Task: estimate the rev-vdW-DF2 result for 1T-PdSe2.
Answer: lowest Γ-point phonon frequency excluding acoustic modes (imaginary reported as negative) 111.7 cm^-1

Q: What does vdW-DF-cx give for SiHF3 (space group Cmc21, #36)?
A: The lowest Γ-point phonon frequency excluding acoustic modes (imaginary reported as negative) is 60.05 cm^-1.

Task: estimate the LDA+SOC result for WCo (space group Pmma) (+1.5% biaxial strain in the (001) plane).
Answer: lowest Γ-point phonon frequency excluding acoustic modes (imaginary reported as negative) 70.96 cm^-1

Task: estimate the HSE06 result for WAlS4 (space group Cmmm) (+1.8% shear strain between [100] and [001]).
Answer: lowest Γ-point phonon frequency excluding acoustic modes (imaginary reported as negative) -225.8 cm^-1

Q: What does r2SCAN give for PtSi2 (space group Fm-3m, #225)?
A: The lowest Γ-point phonon frequency excluding acoustic modes (imaginary reported as negative) is 255.4 cm^-1.

Task: estimate the r2SCAN result for Lu4N2O3 (space group C2/m, #12).
Answer: lowest Γ-point phonon frequency excluding acoustic modes (imaginary reported as negative) 72.26 cm^-1, average κL at 300 K 8.166 W/m·K and directionally averaged lattice thermal conductivity at 300 K without isotope scattering 8.169 W/m·K

Task: estimate the r2SCAN result for TaSi2 (space group Cmcm, #63) (in the ZrSi2 lattice).
Answer: lowest Γ-point phonon frequency excluding acoustic modes (imaginary reported as negative) 39.76 cm^-1

Q: What does HISS give for Cu3Au-type Pt3Sn?
A: The lowest Γ-point phonon frequency excluding acoustic modes (imaginary reported as negative) is 100.0 cm^-1.

Task: estimate the r2SCAN result for NaSr2InI2Br4 (space group P1, #1) (under an applied pressure of 2 GPa).
Answer: lowest Γ-point phonon frequency excluding acoustic modes (imaginary reported as negative) 35.28 cm^-1, ε∞ (isotropic average) 3.824 and long-wavelength refractive index n∞ averaged over polarisation directions 1.956

Q: What does HISS give for ZrCuAl5 (space group P4/mmm)?
A: The lowest Γ-point phonon frequency excluding acoustic modes (imaginary reported as negative) is 140.4 cm^-1.

Q: What does r2SCAN give for W4Nb3 (space group I4/mmm, #139)?
A: The lowest Γ-point phonon frequency excluding acoustic modes (imaginary reported as negative) is 65.63 cm^-1.

Task: estimate the PET-OMat-S (machine-learned potential) result for TiCu (space group Pmma, #51) (remark: doubtful: it relaxed to a cell whose proportions differ from the given one's by over 8%).
Answer: lowest Γ-point phonon frequency excluding acoustic modes (imaginary reported as negative) 115.9 cm^-1

Task: estimate the PET-OMat-S (machine-learned potential) result for Ti3NbRu4 (space group P4/mmm, #123).
Answer: lowest Γ-point phonon frequency excluding acoustic modes (imaginary reported as negative) 80.68 cm^-1

Q: What does PBEsol give for TiTaPd2Si2 (space group Amm2, #38) (in the TiTaNi2Si2 lattice)?
A: The lowest Γ-point phonon frequency excluding acoustic modes (imaginary reported as negative) is 118.7 cm^-1.

Task: estimate the HSE06 result for CdZn3Se4 (space group P-4m2) (+1.5% biaxial strain in the (110) plane, other dimensions held).
Answer: lowest Γ-point phonon frequency excluding acoustic modes (imaginary reported as negative) 48.59 cm^-1

Q: What does HSE06 give for beta-HfMo2O8 (space group C2/c, #15) ((001)-plane biaxial strain: -2%)?
A: The lowest Γ-point phonon frequency excluding acoustic modes (imaginary reported as negative) is 69.79 cm^-1.

Task: estimate the PBEsol result for chalcopyrite CuAlS2 (space group I-42d) (at 2 GPa).
Answer: lowest Γ-point phonon frequency excluding acoustic modes (imaginary reported as negative) 77.37 cm^-1, average κL at 300 K 8.512 W/m·K, 300 K lattice thermal conductivity (LTC) transverse to the c axis 8.523 W/m·K, lattice thermal conductivity κL along c at 300 K 8.491 W/m·K and directionally averaged lattice thermal conductivity at 300 K without isotope scattering 8.553 W/m·K

Task: estimate the HSE06 result for Re3Si (space group Pm-3n, #223).
Answer: lowest Γ-point phonon frequency excluding acoustic modes (imaginary reported as negative) -64.86 cm^-1

Task: estimate the r2SCAN+D4 result for KRbCa2AsSb (space group P4mm, #99).
Answer: lowest Γ-point phonon frequency excluding acoustic modes (imaginary reported as negative) 45.85 cm^-1, ε∞ (isotropic average) 5.352 and long-wavelength refractive index n∞ averaged over polarisation directions 2.313

Task: estimate the PBEsol result for Pb2Nb2O7 (space group C2/m, #12).
Answer: lowest Γ-point phonon frequency excluding acoustic modes (imaginary reported as negative) -66.94 cm^-1, ε∞ (isotropic average) 5.686 and long-wavelength refractive index n∞ averaged over polarisation directions 2.385

Q: What does r2SCAN give for Ac4N2Se3 (space group C2/m, #12) (in the Ac4N2S3 lattice)?
A: The lowest Γ-point phonon frequency excluding acoustic modes (imaginary reported as negative) is 52.89 cm^-1.

Q: What does PBEsol give for TiPt2Al (space group Fm-3m)?
A: The lowest Γ-point phonon frequency excluding acoustic modes (imaginary reported as negative) is -48.62 cm^-1.

Task: estimate the HSE06 result for Cs2Mg2Si2O7 (space group P-31m).
Answer: lowest Γ-point phonon frequency excluding acoustic modes (imaginary reported as negative) 36.63 cm^-1

Task: estimate the HSE06 result for InGa4P3As2 (space group R3m, #160) (+0.5% uniaxial deformation along [11-20]).
Answer: lowest Γ-point phonon frequency excluding acoustic modes (imaginary reported as negative) 46.00 cm^-1

Task: estimate the r2SCAN result for TlCdRhI6 (space group P312, #149).
Answer: lowest Γ-point phonon frequency excluding acoustic modes (imaginary reported as negative) 16.43 cm^-1

Task: estimate the PBEsol result for Mg2BeHg3Te6 (space group P3m1).
Answer: lowest Γ-point phonon frequency excluding acoustic modes (imaginary reported as negative) 16.07 cm^-1

Task: estimate the PET-OMAD-S (machine-learned potential) result for SbInSe2 (space group Cm, #8).
Answer: lowest Γ-point phonon frequency excluding acoustic modes (imaginary reported as negative) 51.05 cm^-1

Task: estimate the PBEsol result for wurtzite BeO (space group P63mc, #186) (under an applied pressure of 6 GPa).
Answer: lowest Γ-point phonon frequency excluding acoustic modes (imaginary reported as negative) 324.2 cm^-1, average κL at 300 K 423.5 W/m·K, 300 K lattice thermal conductivity (LTC) transverse to the c axis 423.7 W/m·K, lattice thermal conductivity κL along c at 300 K 423.1 W/m·K and directionally averaged lattice thermal conductivity at 300 K without isotope scattering 432.3 W/m·K
Experiment gives BeO (P63mc) at ambient pressure a thermal conductivity of 240 W/(m K) (298 K) and a thermal conductivity of 250 W/(m K) (substrate). Experiment gives BeO (bromellite, P63mc) at ambient pressure a thermal conductivity of 370 W/(m K) (in the basal plane).

Task: estimate the HSE06 result for HgSiS (space group Pmn21, #31) (remark: doubtful: it relaxed to a cell whose proportions differ from the given one's by over 8%).
Answer: lowest Γ-point phonon frequency excluding acoustic modes (imaginary reported as negative) 24.17 cm^-1

Task: estimate the r2SCAN result for HfTiRu2 (space group Fm-3m, #225) ((001)-plane biaxial strain: -1.2%).
Answer: lowest Γ-point phonon frequency excluding acoustic modes (imaginary reported as negative) 184.0 cm^-1

Task: estimate the SevenNet-0+D3(BJ) (machine-learned potential) result for CdI2-type NiO2 (under uniaxial strain of +1.6% in the [1-100] direction, other dimensions fixed).
Answer: lowest Γ-point phonon frequency excluding acoustic modes (imaginary reported as negative) 351.2 cm^-1

Q: What does HISS give for Rb2CaMgF6 (space group Fm-3m) (at 4.5 GPa)?
A: The lowest Γ-point phonon frequency excluding acoustic modes (imaginary reported as negative) is 77.11 cm^-1.